Computed values

Crystal & Space group & Theory & Result \\
\hline
CsSnSe3 & P-1 & PET-MAD-S 1.6+D3(BJ) (machine-learned potential) & atomic volume 34.5 A^3/atom \\
rhombohedral Ti$_{2}$Se$_{3}$ & #167 & HSE06 & lowest ω$_{opt}$(Γ) (< 0 if imaginary) 91.69 1/cm \\
monoclinic AlNbO$_{4}$ & #13 & HISS & CBM effective mass 1.26 m₀ \\
orthorhombic Cs$_{2}$CdBr & #63 & optB88-vdW & N(E) within ~0.4 eV of E$_{F}$ 0.459 states/eV per atom \\